First-principles data

Task: estimate the DFT (r2SCAN) result for rhombohedral ZrTi2Ni9 (R-3m, #166).
Answer: real part ε_1 of the complex permittivity for 633 nm light 10 and imaginary relative permittivity (2nk) at 633 nm 43

Q: What does DFT (r2SCAN) give for cubic BaPt2 (Fd-3m, #227)?
A: The real part ε_1 of the complex permittivity for 633 nm light is 4.4 and the imaginary relative permittivity (2nk) at 633 nm is 28.

Q: What does DFT (r2SCAN) give for Y4C2TeSe (P-6m2)?
A: The real part ε_1 of the complex permittivity for 633 nm light is 9.9 and the imaginary relative permittivity (2nk) at 633 nm is 6.6.

Task: estimate the DFT (r2SCAN) result for rhombohedral Ca2Pd15Ag2 (R-3m, #166).
Answer: real part ε_1 of the complex permittivity for 633 nm light -9.4 and imaginary relative permittivity (2nk) at 633 nm 16